Calculated properties

With r2SCAN, we obtain for Fe<sub>3</sub>Ge<sub>2</sub>Sc in P6/mmm, no. 191 a width of the hyperbolic frequency range of 0.00 eV and an avg. Im ε<sub>inter</sub> for λ from 800 to 2500 nm of 43.